1. an N vacancy in a stack of monoclinic HfO2(001) between TiN(111) electrodes, 1.1 Å inside the electrode from interface 1, at a site bonded to 6 Ti, 6.3×10¹³ per cm²: LAK (remark: one site in one model; not checked against measurements) E_f(EF,electrode) relative to molecular N₂ 3.37 eV
2. interstitial O in a heterostructure of amorphous ZrO₂ between TiN(001) electrodes, 1.9 Å from the terminating plane of the electrode at interface 1, density per area 8.6×10¹³ cm⁻²: HSE06 (remark: one site in one model; includes another atom's leaving its site; includes a wider rearrangement of the stack; far spins add noise; not checked against measurements) E_f(EF,electrode) relative to molecular O₂ -6.10 eV
3. Cl on O's site in a stack of monoclinic HfO2(010) between W(110) electrodes, 1.9 Å from the electrode's outer plane at interface 1, at a site bonded to 1 Hf + 2 W, 9.4×10¹³ per cm²: r2SCAN (remark: one site in one model; includes another atom's leaving its site; not checked against measurements) formation energy at the metal gate Fermi level, chemical potentials from Cl₂ and O₂ molecules 2.49 eV
4. interstitial H in a heterostructure of amorphous HfO₂ between TaN(001) electrodes, 2.1 Å from the terminating plane of the electrode at interface 1, density per area 8.0×10¹³ cm⁻²: HSE06 (remark: one site in one model; not checked against measurements) E_f(EF,electrode) relative to molecular H₂ -0.53 eV
5. N on O's site in a stack of orthorhombic Hf0.5Zr0.5O2 between W(001) electrodes with 6.0 more O per nm², interface 2, 1.3 Å from the electrode's outermost plane, site bonded to 1 Hf and 2 W, 7.5×10¹³ /cm²: r2SCAN (remark: one site in one model; not checked against measurements) formation energy at the metal gate Fermi level, chemical potentials from N₂ and O₂ molecules 2.85 eV
6. substitutional N_O in the a-SiO₂-based stack between W(110) electrodes, O excess 1.8 nm⁻², site in the amorphous SiO₂ film with 2 Si bonds, 9.2 Å from the electrode's outermost plane at interface 1, 8.8×10¹³ cm⁻²: HSE06 (remark: one site in one model; a lone defect's would differ; not checked against measurements) formation energy at the metal gate Fermi level, chemical potentials from N₂ and O₂ molecules 4.57 eV
7. Mg substituting for Al in a stack of amorphous Al₂O₃ sandwiched between Mo(110) electrodes, with 6.2 nm⁻² of excess O, 2.5 Å off the electrode's outermost plane at interface 1, site: 5 O, 8.9×10¹³ per cm²: HSE06 (remark: one site in one model; a hybrid's energy for a metal is a doubtful reference; not checked against measurements) formation energy at the electrode's Fermi level (against hcp Mg and fcc Al) 0.50 eV
8. oxygen interstitial in an platinum(111)/amorphous HfO₂/platinum(111) stack, in the electrode, 2.9 Å from interface 1, 9.9×10¹³ cm⁻²: HSE06 (remark: one site in one model; run without spin; not checked against measurements) E_f(EF,electrode) relative to molecular O₂ 0.95 eV